First-principles data

According to LDA, a neutral O interstitial in Ca6Pt5Au (space group Immm) (24-atom cell, from the pure elements) (remark: doubtful: it includes the strain energy of another functional's geometry) has a formation energy of -3.5 eV. According to WC, the (101) surface of Zr4PtSi (space group P4/mcc) (6.2 Å film) has a density of states within about 0.2 eV of the Fermi level of 1.172 states/eV per atom.